Simulation summary

| formula | symmetry | method | remark | magnetic moment [Bohr magnetons per atom] |
|---|---|---|---|---|
| vanadium molybdenum oxide V2MoO6 | P4_2/mnm | r²SCAN+U | - | 0.44 |
| BTeOF7 | P-1 | r²SCAN+D4 | - | 0.00 |
| silver bismuth tantalum oxide Ag4BiTa3O12 | R-3 | DFT (PBE) | - | 0.00 |
| barium cerium oxide BaCeO3 | R-3 | DFT (PBE) | - | 0.00 |
| potassium thallium oxide KTlO | C2/m | r²SCAN+rVV10 | - | 0.00 |
| magnesium indium telluride Mg2In2Te5 | P1 | DFT (PBE) | - | 0.00 |
| RuRh | P-6m2 | DFT (r2SCAN) | - | 0.00 |
| intermetallic Y2Co15Ni2 | R-3m | DFT (r2SCAN) | - | 1.39 |
| RbCrF5 | P4/m | r²SCAN+U | - | 0.00 |
| barium strontium silver arsenide BaSrAg2As2 | P-3m1 | hybrid DFT (HSE06) | - | 0.00 |
| double perovskite Cs2NaYF6 | - | r²SCAN+rVV10 | - | 0.00 |
| barium manganese nitride BaMnN3 | Pbcm | DFT (r2SCAN) | - | 0.00 |
| SrZrCl6 | P-31c | DFT (r2SCAN) | - | 0.00 |
| lithium copper sulfide LiCu3S2 | Ibam | r²SCANh | - | 0.00 |
| B2 PdBe | Pm-3m | DFT (PBE) | - | 0.00 |
| potassium nickel germanide KNi2Ge2 | I4/mmm | r²SCAN+rVV10 | - | 0.00 |
| potassium thallium aluminum fluoride K2Tl2Al3F13 | P2/m | r²SCAN+rVV10 | - | 0.00 |
| intermetallic Gd2LuPt2 | R-3 | DFT (r2SCAN) | the magnetic order is undecided | 3.06 |
| Tl4OBr2 | I4/mmm | r²SCAN+rVV10 | - | 0.00 |
| P4O9 | Cc | r²SCAN+D4 | - | 0.00 |
| Y2CoPa4O14 | C2/m | r²SCAN+U | - | 0.00 |
| potassium gold selenide KAuSe2 | P2/m | DFT (r2SCAN) | - | 0.00 |
| potassium sodium plutonium fluoride K2NaPuF8 | I4/mmm | DFT (r2SCAN) | the magnetic order is undecided | 0.25 |
| CuMo2Te2I | P-6m2 | DFT (r2SCAN) | - | 0.00 |
| lithium vanadium cobalt arsenide Li2VCoAs2 | P-4m2 | DFT (r2SCAN) | - | 0.00 |
| lutetium indium selenide Lu3InSe6 | P2_1/m | r²SCAN+rVV10 | - | 0.00 |
| strontium lutetium tantalum oxide Sr2LuTaO6 | P2_1/m | DFT (r2SCAN) | - | 0.00 |
| Ta4C2PO2 | P6_3/mmc | r²SCAN+rVV10 | - | 0.00 |
| HoOBr | P4/nmm | DFT (PBE) | 4f moments left out | 0.00 |
| LuYPd2Bi2 | P-4m2 | r²SCAN+rVV10 | - | 0.00 |
| Cs2NaGaP2 | Ibam | HSEsol | - | 0.00 |
| bismuth thorium uranium nitride BiThUN2 | P4/nmm | DFT (r2SCAN) | the magnetic order is undecided | 0.34 |